Calculations on Cs$_{2}$TlCuF$_{6}$ (Cmmm, #65) with DFT-r2SCAN yield a largest atomic magnetic moment of 0.73 Bohr magnetons, a saturation magnetisation μ_0M_s of 0.00 T and a FM stabilisation energy against the most favourable competing order of -4 meV per magnetic atom. Calculations on ScVAs (I4/mmm, #139) with DFT-r2SCAN yield a formation energy of -0.99 eV per atom. Calculations on TlFeF$_{3}$ (Cmmm, #65) with r2SCAN+U yield an energy of antiparallel relative to parallel spins with identical cell and atomic positions of -35.0 meV per magnetic atom, a Δ(E$_{AFM}$ − E$_{FM}$) per +1% volumetric strain of 1.48 meV per magnetic atom, an excess volume ΔV/V of the FM configuration over the antiparallel configuration of 0.40 %, a ferromagnetic moment size normalised to that in the antiparallel configuration of 1.01, a −Δ(E$_{FM}$ − E$_{AFM}$)/(E$_{FM}$ − E$_{AFM}$) for a 1% volume increase of 4.2 % and an E_↑↑ − E_↑↓ with the same cell and atomic positions for both spin configurations of 35 meV per magnetic atom. With DFT-r2SCAN, we obtain for La$_{2}$Al$_{2}$I (P6$_{3}$/mmc, #194) a ρ of 5.11 g/cc, a decomposition energy ΔE$_{d}$ (compound minus competing phases) of -45 meV/atom, an atomisation energy per atom of 4.20 eV per atom and a DOS at E$_{F}$ of 0.37 per eV per atom. Calculations on Cs$_{2}$CaOsH$_{6}$ (Fm$\bar{3}$m, #225) with DFT-r2SCAN yield a magnetic moment of 0.00 μ_B/atom. With DFT-r2SCAN, we obtain for TiVN$_{2}$ (I4$_{1}$/amd, #141) (spin-restricted) a bulk modulus K of 331 GPa. With r2SCAN+rVV10 with independent particles and HSE06's gap, where absorption reaches 1 per μm, we obtain for CaIn$_{2}$S$_{4}$ (P$\bar{3}$m1, #164) (gap: HSE06, wavelength: 589, thickness: 500) (remark: 0.78 eV above the gap) a photon energy at α = 1 × 10⁴ cm⁻¹ of 2.36 eV. With DFT-PBE, we obtain for Mn$_{4}$OS$_{3}$ (R3m, #160) a volume of 19.8 Å^3/atom. With DFT-HSE06, we obtain for CsTmS2 (R-3m) (remark: 4f levels left out) a computed smallest direct gap of 3.61 eV. Calculations on ferruccite (NaBF4) (Cmcm) with r2SCAN0 yield a formation energy of -3.27 eV per atom. Experimentally, it has a formation enthalpy of -1844.7 kJ/mol (298 K). Calculations on NaCaLuF$_{6}$ (P3, #143) with r2SCAN0 yield a computed bandgap of 11.20 eV. With DFT-r2SCAN, we obtain for LuPdSn (P$\bar{6}$2m, #189) a formation energy of -0.92 eV per atom.